Task: estimate the PBEsol result for a neutral native bromine interstitial (Br_i) in Rb2NaScBr6 in I4/m, no. 87 (30-atom cell, from the pure elements).
Answer: formation energy 0.91 eV

Task: estimate the HSE06+D3(BJ) result for neutral hydrogen at an interstitial site (H_i) in W2TiMoS8 in Pmm2, no. 25 (24-atom cell, from the pure elements) (remark: doubtful: it includes the strain energy of another functional's geometry).
Answer: formation energy -0.23 eV

Q: What does HSEsol give for the (001) surface of Nb3WMo8 in Immm (4.7 Å film) (remark: doubtful: it includes the strain energy of another functional's geometry)?
A: The surface energy is 4.19 J/m².

Task: estimate the MACE-MPA-0 (machine-learned potential) result for the (10-10) surface of Sc2TiB6 in P6/mmm (13.9 Å film).
Answer: surface energy 2.70 J/m²

Q: What does PBEsol give for a neutral vacancy on the indium sublattice (V_In) (site 1 of 2) in CdIn2S2Se2 in C2, no. 5 (35-atom cell, from the pure elements)?
A: The formation energy is 4.56 eV.

Task: estimate the BLYP result for the (10-11) surface of Ir3Cu2 in R-3m (4.6 Å film) (remark: doubtful: the cells may differ in a second way, such as a distortion that only some of them made, so their differences needn't come from the stated change).
Answer: density of states within about 0.2 eV of the Fermi level 1.377 states/eV per atom

Q: What does PBEsol give for ordered Ba3Al1.5In0.5O6 in Amm2, no. 38 (remark: doubtful: the cell and its end members may not have kept one structure)?
A: The energy of mixing from Ba3In2O6 and Ba3Al2O6 in the I4/mmm structure is 3.884 meV/atom.

Task: estimate the HSE06 result for the (110) surface plane of TiTaMoRh in F-43m, no. 216 (11.1 Å film) (remark: doubtful: it includes the strain energy of another functional's geometry).
Answer: surface energy 2.89 J/m²

Q: What does PBEsol give for lead at the molybdenum position (Pb_Mo) (next to 2 Cu, 8 Mo and 4 Ru) in Mo2RuCu in P4mm, no. 99 (1 in 16)?
A: The substitution energy is 1.61 eV.

Task: estimate the AM05 result for Hf2Pd9Sn in P4/mmm, no. 123.
Answer: density of states within about 0.4 eV of the Fermi level 0.168 states/eV per atom

Task: estimate the HSE06 result for platinum at the iridium position (Pt_Ir) in Y2IrRh in Fm-3m, no. 225 (1 in 8).
Answer: substitution energy -0.75 eV

Q: What does MACE-MPA-0 (machine-learned potential) give for CaAgGe2 in Pnma, no. 62?
A: The volume is 21.9 Å³ per atom.

Q: What does vdW-DF3-opt2 give for Sc3ZnC in Cmcm, no. 63?
A: The volume is 17.6 Å³ per atom.

Q: What does PBEsol give for a neutral vacancy on the sulfur sublattice (V_S) (site 3 of 5) in MgZn5S5Se in Pm, no. 6 (24-atom cell, from the pure elements)?
A: The formation energy is 3.75 eV.

Q: What does LDA give for a two-dimensional (2D) nanosheet of Na2H6PtO6 in P-3, no. 147 (1 layer)?
A: The ionization energy is 5.03 eV.

Task: estimate the HSE06 result for cadmium at the magnesium position (Cd_Mg) in MgRhZn in I4mm, no. 107 (1 in 9) (remark: doubtful: it includes the strain energy of another functional's geometry).
Answer: substitution energy 0.47 eV

Task: estimate the LDA result for a neutral vacancy on the cadmium sublattice (V_Cd) in CdIn2GeN4 in I-42m, no. 121 (32-atom cell, from the pure elements) (remark: doubtful: it includes the strain energy of another functional's geometry).
Answer: formation energy 4.04 eV

Task: estimate the r2SCAN result for the (010) surface plane of InAlBSb3 in Imm2, no. 44 (6.2 Å film).
Answer: mean distance to the nearest neighbour 2.530 Å, distance between the film's outermost nuclei 4.964 Å and shortest distance between two atoms 2.254 Å

Q: What does HSE06 give for Sc substituting for La in a sheet of LaTlI (1 in 8) (remark: doubtful: a reported test of magnetic order or of stability may not show what is said of it)?
A: The substitution energy is 1.46 eV.

Q: What does r2SCAN give for a (100) thin film of TiPd2Sn (about 8 Å thick ({110} on the underlying tetragonal axes))?
A: The calculated band gap is 0.00 eV.

Q: What does PBEsol give for Sc substituting for Zr in Ruddlesden-Popper Ba2ZrO4 in I4/mmm (1 in 5) (remark: doubtful)?
A: The net spin moment of the cell is 0.399 μB and the largest spin moment on one atom is 0.065 μB.

Task: estimate the DD-r2SCANH result for phosphorus at the sulfur position (P_S) (site 3 of 3) in Ba2HgS3 in Pnma, no. 62 (8.33% P).
Answer: calculated gap between filled and empty levels 0.609 eV, net spin moment of the cell 1 μB and largest spin moment on one atom 0.384 μB

Task: estimate the r2SCAN result for Br substituting for S in RbAuZnS2 in C2/m (1 in 12).
Answer: calculated widest gap near the Fermi level 0.929 eV and calculated gap between filled and empty levels 0.454 eV

Q: What does MEAM (force field) give for MnFe2Ni2 in P4/mmm, no. 123 (remark: doubtful: it relaxed to a cell whose proportions differ from the given one's by over 8%)?
A: The shear modulus (Hill average) is 59.69 GPa, the Young's modulus (Hill average) is 160.2 GPa, the elastic constant C11 is 293.6 GPa, the elastic constant C12 is 85.01 GPa, the elastic constant C13 is 125.7 GPa and the elastic constant C33 is 255.2 GPa.

Q: What does HSE06 give for the (11-20) surface of RuNi2Cu2 in R-3m (6.4 Å film)?
A: The calculated band gap is 0.00 eV.

Q: What does SCAN give for a sheet of InRhF6 in C2/m (2 layers)?
A: The calculated band gap is 2.34 eV.

Q: What does LDA give for a sheet of Zr2TaSe6?
A: The density of states within about 0.4 eV of the Fermi level is 0.407 states/eV per atom.

Task: estimate the HSE06 result for a neutral In vacancy (next to 5 In) in BaZnIn6 in P4/mmm (32-atom cell, from the pure elements) (remark: doubtful: it includes the strain energy of another functional's geometry).
Answer: formation energy 0.24 eV

Task: estimate the HISS result for calcium at the strontium position (Ca_Sr) (site 1 of 2) in Sr2Cu in Pnma, no. 62 (1 in 16).
Answer: density of states within about 0.4 eV of the Fermi level 0.675 states/eV per atom

Task: estimate the PBEsol result for germanium at the silicon position (Ge_Si) in ScZr4TiSi4 in P4/m, no. 83 (1 in 16).
Answer: substitution energy 0.13 eV

Q: What does HSE03 give for C15 ScNi2?
A: The density of states within about 0.4 eV of the Fermi level is 0.571 states/eV per atom.

Q: What does r2SCAN give for a neutral Al-on-Au antisite in Au3Ag7Al in P3 (33-atom cell)?
A: The density of states within about 0.4 eV of the Fermi level is 0.284 states/eV per atom.